Simulation summary

Compound	Symmetry	Case	Theory	Remark	ΔE relative to Pnma [meV/atom]
strontium zirconium trioxide (SrZrO3)	P4/mbm, tetragonal	-	MACE-MPA-0 (machine-learned potential)	-	19.96
nickel monosilicide (NiSi)	P63/mmc, hexagonal	-	PET-OMat-S (machine-learned potential)	-	438.2
alpha-caesium lead bromide	-	-	r²SCAN	doubtful	21.48
high-temperature tetragonal niobyl phosphate	-	started as P4/n	rSCAN	doubtful: it includes the strain energy of another functional's geometry	3.58
Ni2In-type calcium dihydride	-	-	GGA-PBEsol	-	43.15
manganese(IV) oxide (MnO2)	I41/amd, tetragonal	-	LDA	not the ground state; doubtful: it includes the strain energy of another functional's geometry	66.17
anatase titanium(IV) oxide	-	-	PBE+U	doubtful: it includes the strain energy of another functional's geometry	-39.23
α-bismuth(III) fluoride	-	started as Fm-3m	r2SCAN+D3(BJ)	doubtful: it includes the strain energy of another functional's geometry	207.5